Simulation summary

| compound | symmetry | system | functional | result |
|---|---|---|---|---|
| Lu6TaO12 | R-3 | - | PBEsol | N(E) within ~0.4 eV of E_F 0.485 states/eV per atom |
| CoN5Zr4 | I4/m, tetragonal | spin-unpolarized | PBEsol | N(E) within ~0.4 eV of E_F 0.602 states/eV per atom; E − E(FM start) 552.5 meV per Co atom |
| S7TeTiW3 | P3m1, trigonal | - | rVV10 | N(E) within ~0.4 eV of E_F 0.192 states/eV per atom; modulus of rigidity (Hill average) 31.35 GPa; isotropic Young's modulus in the Voigt–Reuss–Hill (VRH) scheme 79.00 GPa; elastic stiffness coefficient c11 190.6 GPa; elastic stiffness coefficient c12 49.73 GPa; elastic stiffness coefficient c13 12.98 GPa |
| NiGaSi2O6 | R3 | R3 order with 46% unlike pairs | r2SCAN | N(E) within ~0.4 eV of E_F 0.262 states/eV per atom; spin polarization near E_F -86.98 %; largest local spin magnetic moment μ_spin 1.384 μ_B |